{"compound": "trigonal YOF", "system": "Mo interstitial defect (Moᵢ)", "method": "HSE06 hybrid DFT", "remark": "a lower state may be missing; less sure for a partly filled d or f shell; the carriers may be the host's own; a charge may not be stable; the host's gap may be too narrow; this method missed its lab check", "(5+/4+) defect level above the top of the valence band [eV]": 1.03, "(5+/4+) defect level below the bottom of the conduction band [eV]": 5.60}
{"compound": "hexagonal La₂O₃", "space_group": "#164", "system": "Ru interstitial defect (Ruᵢ)", "method": "r²SCAN with HSE06 band edges", "remark": "a lower state may be missing; less sure for a partly filled d or f shell; r2SCAN misplaces the host's 4f levels; a charge may not be stable; an unsure finite-size correction; the carriers may be the host's own; the host's gap may be too narrow", "(6+/5+) defect level above the top of the valence band [eV]": 0.08, "(6+/5+) defect level below the bottom of the conduction band [eV]": 5.21}
{"compound": "monoclinic HfO2", "space_group": "P21/c", "system": "Pd on Hf's site", "method": "r²SCAN with HSE06 band edges", "remark": "less sure for a partly filled d or f shell; an unsure finite-size correction; the host's gap may be too narrow", "(3-/4-) defect level above the top of the valence band [eV]": 4.95, "(3-/4-) defect level below the bottom of the conduction band [eV]": 0.74}
{"compound": "α-Ga₂O₃", "system": "Fe replacing Ga (Fe(Ga))", "method": "DD-RSH-CAM", "remark": "less sure for a partly filled d or f shell; a charge may not be stable; the carriers may be the host's own; the host's gap may be too wide; this method missed its lab check", "(3+/2+) defect level above the top of the valence band [eV]": 1.02, "(3+/2+) defect level below the bottom of the conduction band [eV]": 4.88}
{"compound": "alpha-quartz SiO2", "space_group": "P3221", "system": "Hg on Si's site, in its lowest form at each charge", "method": "r2SCAN meta-GGA", "remark": "not checked against measurements", "(-/2-) defect level above the top of the valence band [eV]": 3.20, "shift per unit pressure of the (-1/-2) defect level measured from the valence band edge, E_T − E_V [meV/GPa]": 4, "pressure coefficient of the (-1/-2) transition level relative to the conduction band, as depth below the CBM [meV/GPa]": 89}
{"compound": "tetragonal perovskite TiPbO₃", "system": "Cr replacing Ti (Cr(Ti))", "method": "r²SCAN with HSE06 band edges", "remark": "less sure for a partly filled d or f shell; the host's gap is unsure; this method missed its lab check", "(+/0) defect level above the top of the valence band [eV]": 0.94, "(+/0) defect level below the bottom of the conduction band [eV]": 2.12, "(0/-) defect level above the top of the valence band [eV]": 1.33, "(0/-) defect level below the bottom of the conduction band [eV]": 1.73}
{"compound": "(OH)_Se defect in isolated 1L 1T-HfSe₂", "method": "dielectric-dependent range-separated hybrid r²SCAN", "remark": "a shallow level, mostly set by the cell's size; depends on the cell's size; one charge is never the lowest in HSE06 (negative U); such values missed their lab check", "(+/0) defect level above the top of the valence band [eV]": 1.51, "(+/0) defect level below the bottom of the conduction band [eV]": 0.55, "charge-state transition energy E(+1/0) on the absolute vacuum scale [eV]": -4.98}
{"compound": "wurtzite AlN", "space_group": "P63mc", "system": "Mg on Al's site next to a vacancy of Al, in its lowest form at each charge", "method": "DD-r²SCAN", "remark": "the spin is unsure; its two charges lie on unlike sites or axes; not checked against measurements", "(0/-) defect level above the top of the valence band [eV]": 2.10, "shift per unit pressure of the (0/-1) defect level measured from the valence band edge, E_T − E_V [meV/GPa]": -8, "pressure coefficient of the (0/-1) transition level relative to the conduction band, as depth below the CBM [meV/GPa]": 52}
{"compound": "InP", "system": "native P interstitial (Pᵢ), most stable geometry for each charge state", "method": "DD-r²SCAN", "(+/0) defect level above the top of the valence band [eV]": 0.97, "shift per unit pressure of the (+1/0) defect level measured from the valence band edge, E_T − E_V [meV/GPa]": 5, "pressure coefficient of the (+1/0) transition level relative to the conduction band, as depth below the CBM [meV/GPa]": 83}
{"compound": "β-Si₃N₄", "system": "Ti interstitial defect (Tiᵢ), M_tot = 2 μ_B at q = 0, M_tot = 1 μ_B at q = -1, metastable state at q = -1", "method": "HISS", "remark": "one charge is never the lowest (negative U); this method missed its lab check", "(0/-) defect level above the top of the valence band [eV]": 6.39, "(0/-) defect level below the bottom of the conduction band [eV]": 0.23}
{"compound": "bixbyite In₂O₃", "space_group": "#206", "system": "Li replacing In (Li(In)), Wyckoff position 24d, coordinated by 6 O at an average distance of 2.19 Å", "method": "DD-RSH-CAM", "remark": "a charge may not be stable; the host's gap may be too wide", "(0/-) defect level above the top of the valence band [eV]": 2.48, "(0/-) defect level below the bottom of the conduction band [eV]": 1.20, "(-/2-) defect level above the top of the valence band [eV]": 2.60, "(-/2-) defect level below the bottom of the conduction band [eV]": 1.08}
{"compound": "Si on S's site in free-standing monolayer 1T-HfS2", "method": "HSE06 hybrid DFT", "remark": "such values missed their lab check", "(0/-) defect level above the top of the valence band [eV]": 1.77, "(0/-) defect level below the bottom of the conduction band [eV]": 0.42, "charge-state transition energy E(0/-1) on the absolute vacuum scale [eV]": -5.29, "(2+/0) defect level above the top of the valence band [eV]": 1.53, "(2+/0) defect level below the bottom of the conduction band [eV]": 0.66, "charge-state transition energy E(+2/0) on the absolute vacuum scale [eV]": -5.53}
{"compound": "S-site C in free-standing 2H-WS₂ single layer", "method": "r²SCAN+rVV10 with spin–orbit coupling", "remark": "such values missed their lab check", "(0/-) defect level above the top of the valence band [eV]": 1.02, "(0/-) defect level below the bottom of the conduction band [eV]": 0.70, "charge-state transition energy E(0/-1) on the absolute vacuum scale [eV]": -4.71}
{"compound": "α-Al2O3", "space_group": "R-3c", "system": "interstitial Ti", "method": "r²SCAN with HSE06 band edges", "remark": "a lower state may be missing; less sure for a partly filled d or f shell; the host's gap may be too narrow", "(2+/+) defect level above the top of the valence band [eV]": 5.68, "(2+/+) defect level below the bottom of the conduction band [eV]": 2.43, "(+/0) defect level above the top of the valence band [eV]": 7.00, "(+/0) defect level below the bottom of the conduction band [eV]": 1.11}
{"compound": "2H-MoS₂", "system": "C replacing Mo (C(Mo))", "method": "G₀W₀@r²SCAN + r²SCAN+rVV10 relaxation energies", "remark": "not converged with the cell's size; not checked against measurements", "(0/-) defect level above the top of the valence band [eV]": 0.51}
{"compound": "h-BN", "space_group": "P63/mmc", "system": "interstitial Ti", "method": "r²SCAN+rVV10 with HSE06 band edges", "remark": "a lower state may be missing; less sure for a partly filled d or f shell; the host's gap may be too narrow", "(+/0) defect level above the top of the valence band [eV]": 3.88, "(+/0) defect level below the bottom of the conduction band [eV]": 1.63, "(0/-) defect level above the top of the valence band [eV]": 4.73, "(0/-) defect level below the bottom of the conduction band [eV]": 0.79}
{"compound": "AlSb", "system": "Ru replacing Al (Ru(Al))", "method": "r²SCAN+rVV10 with HSE06 band edges", "remark": "spin-orbit coupling matters here, and is left out; less sure for a partly filled d or f shell", "(+/0) defect level above the top of the valence band [eV]": 0.69, "(+/0) defect level below the bottom of the conduction band [eV]": 1.06}
{"compound": "4H-SiC", "space_group": "#186", "system": "vacancy-O pair (Vac(Si)–O(C)), hexagonal C site plus cubic (k) Si site, M(q = +1) = 1 μ_B, M(q = 0) = 2 μ_B", "method": "HSE06 hybrid DFT", "remark": "may be a broken-symmetry spin state", "(+/0) defect level above the top of the valence band [eV]": 1.03, "(+/0) defect level below the bottom of the conduction band [eV]": 2.11}
{"compound": "alpha-As₂Te₃", "space_group": "#12", "system": "Sn replacing As (Sn(As)), at the 4i position with 6 Te nearest neighbours at 2.87 Å on average", "method": "DD-RSH-CAM", "remark": "spin-orbit coupling matters here, and is left out; a charge may not be stable; this method missed its lab check", "(+/0) defect level above the top of the valence band [eV]": 0.35, "(+/0) defect level below the bottom of the conduction band [eV]": 0.26, "(0/-) defect level above the top of the valence band [eV]": 0.38, "(0/-) defect level below the bottom of the conduction band [eV]": 0.22}
{"compound": "Mo-site Ir in free-standing 2H-MoSe₂ single layer", "method": "r²SCAN+rVV10 with spin–orbit coupling", "remark": "such values missed their lab check", "(0/-) defect level above the top of the valence band [eV]": 1.34, "(0/-) defect level below the bottom of the conduction band [eV]": 0.12, "charge-state transition energy E(0/-1) on the absolute vacuum scale [eV]": -4.14, "(-/2-) defect level above the top of the valence band [eV]": 2.05, "(-/2-) defect level below the bottom of the conduction band [eV]": -0.58, "charge-state transition energy E(-1/-2) on the absolute vacuum scale [eV]": -3.44}
{"compound": "Ge replacing one Sn atom in isolated 1L puckered SnS", "method": "dielectric-dependent range-separated hybrid r²SCAN", "remark": "the defect holds the carrier little better than the perfect sheet does; an unsure charge correction; such values missed their lab check", "(2+/0) defect level above the top of the valence band [eV]": 0.41, "(2+/0) defect level below the bottom of the conduction band [eV]": 2.67, "charge-state transition energy E(+2/0) on the absolute vacuum scale [eV]": -5.26}
{"compound": "HfZrO4", "space_group": "P-1", "system": "interstitial Fe, an ordered alloy", "method": "DD-RSH-CAM", "remark": "a lower state may be missing; less sure for a partly filled d or f shell; this method missed its lab check", "(+/0) defect level above the top of the valence band [eV]": 5.52, "(+/0) defect level below the bottom of the conduction band [eV]": 1.00, "(0/2-) defect level above the top of the valence band [eV]": 6.11, "(0/2-) defect level below the bottom of the conduction band [eV]": 0.41}
{"compound": "free-standing single layer of 1T-ZrSe₂ with one adsorbed selenium atom", "method": "dielectric-dependent range-separated hybrid r²SCAN", "remark": "one charge is never the lowest in HSE06 (negative U); such values missed their lab check", "(2+/+) defect level above the top of the valence band [eV]": 0.23, "(2+/+) defect level below the bottom of the conduction band [eV]": 1.59, "charge-state transition energy E(+2/+1) on the absolute vacuum scale [eV]": -6.26, "(+/0) defect level above the top of the valence band [eV]": 0.02, "(+/0) defect level below the bottom of the conduction band [eV]": 1.81, "charge-state transition energy E(+1/0) on the absolute vacuum scale [eV]": -6.48}
{"compound": "Al₇GaN₈", "space_group": "#8", "system": "W interstitial defect (Wᵢ), alloy with an ordered atomic arrangement", "method": "G₀W₀@r²SCAN + r²SCAN relaxation energies", "remark": "a lower state may be missing; spin-orbit coupling matters here, and is left out; less sure for a partly filled d or f shell; the host's gap may be too narrow; not converged with the cell's size; not checked against measurements", "(+/0) defect level above the top of the valence band [eV]": 4.02}